r²SCAN predicts that Ga2CuSr (space group Cmcm, no. 63) has a Cu quadrupolar coupling constant CQ (absolute value) of 10.1 MHz, a Cu NQR frequency ν_NQR (highest line) of 5.70 MHz, a Vzz(Ga) of 5.29 ×10²¹ V/m², a Ga-site field-gradient asymmetry parameter of 0.52, a Ga quadrupolar coupling constant CQ (absolute value) of 21.9 MHz and a Ga NQR frequency ν_NQR (highest line) of 11.4 MHz. r²SCAN predicts that CuTc4Ti5 (space group P4/mmm, no. 123) has a mean Bader effective charge QB of Ti of 1.29 e, a mean Bader effective charge QB of Tc of -1.34 e and a mean Bader effective charge QB of Cu of -1.07 e. r2SCAN+rVV10 gives PbRb2Cl4F2 (space group C2/m, no. 12) a mean atomic volume of 25.1 A^3/atom. r²SCAN gives B2 RhTi (space group Pm-3m, no. 221) (remark: elastically unstable) an elastic constant C11 of 144 GPa, an elastic constant C12 of 234 GPa and an elastic constant C44 of 58.7 GPa. r2SCAN shifted to the HSE06 gap gives Sr(N3)F (space group P21/m) a refractive index (589 nm, 25° from c) of 1.52, a b-axis refractive index at 589 nm of 1.54 and a refractive index at 589 nm for light polarized at 15° to a of 2.28. r2SCAN + SOC predicts that Rb2LiGeBr5 (space group Cmc21) has a spin splitting of the valence band of 4 meV and a CB spin splitting of 0.00 meV. HSE06 predicts that TiCaCsCl6 (space group C2, no. 5) has a computed band gap Eg of 2.79 eV. r²SCAN predicts that SnMgO3 (space group I4/mcm, no. 140) has a basal-plane hole effective mass of 1.6 mₑ.